Calculated properties

The (312) surface of Nb6CuTe in Pm-3 was studied in r2SCAN, where its surface formation energy equals 1.9 J/m². the rhombohedral NiV3O6(11-20) surface in R3, #146 was studied in r2SCAN, where its surface formation energy equals 1.4 J/m². the monoclinic Cu6Al19Se32(001) surface in Cm, #8 was studied in r2SCAN, where its surface formation energy equals 0.3 J/m². the orthorhombic ScHf2N(131) surface in C222_1, #20 was studied in r2SCAN, where its surface formation energy equals 1.8 J/m². the rhombohedral ScHfRe3Al(0001) surface in R3m, #160 was studied in r2SCAN, where its surface formation energy equals 2.2 J/m². Within r2SCAN, the monoclinic ZrSb2O7(311) surface in C2/c, #15 (remark: may be polar) is found to have a surface formation energy of 1.2 J/m². the monoclinic In4Te3Se(10-1) surface in P2/c, #13 was studied in r2SCAN+rVV10, where its surface formation energy equals 0.3 J/m². Within r2SCAN, the monoclinic Ir2Ga(001) surface in Pm, #6 is found to have a surface formation energy of 1.7 J/m². Within r2SCAN, the monoclinic BaLa2Ir2H12Te(001) surface in C2/m, #12 is found to have a surface formation energy of 0.3 J/m². Within r2SCAN, the (100) surface of FeCoB in Ima2 is found to have a surface formation energy of 2.9 J/m². the orthorhombic AuTaO2F2(010) surface in Cmmm, #65 was studied in r2SCAN, where its surface formation energy equals 0.1 J/m². Within r2SCAN, the (10-1) surface of Zn4Ta2O9 in C2/c is found to have a surface formation energy of 0.9 J/m². the triclinic Ir5Si4(1-11) surface in P-1, #2 was studied in r2SCAN, where its surface formation energy equals 1.8 J/m². Within r2SCAN, the triclinic ScTi5N4(22-1) surface in P-1, #2 is found to have a surface formation energy of 1.7 J/m². Within r2SCAN, the cubic Ca4Bi2Se(310) surface in Fd-3m, #227 is found to have a surface formation energy of 0.5 J/m². the tetragonal K2Na13(101) surface in P4_2/mnm, #136 was studied in r2SCAN, where its surface formation energy equals 0.2 J/m².